β-Si3N4(0001) with 6.0 NH2 and 6.0 NH per nm², etch step (*N)2(*NH)Si(NH2) + H2O(g) → (*N)2Si(NH2)(OH)···*NH2 (H2O adding across the Si-N back bond (to *NH)), 1.50 nm² cell by rev-vdW-DF2//r2SCAN+rVV10 (remark: r2SCAN+rVV10 missed its lab check on barriers) => activation energy from the adsorbed state 1.89 eV, energy of the TS referenced to the separated reactants 1.49 eV, Eb,rev 0.53 eV
amorphous SiO2 after drying, with exposed, strained Si and a free OH coverage of 1.4 per nm², reaction PH2(tBu) → PH2* + tBu* (opening one of the surface's Si-O bonds; PH2(tBu) = (tert-butyl)phosphine), surface cell area 1.45 nm² by r2SCAN+rVV10 (remark: this method missed its lab check on barriers; one patch of a glass that a learned potential made; the slab has a lower form) => activation barrier from the adsorbed state 1.93 eV, transition-state energy referenced to the reactants at infinite separation 0.66 eV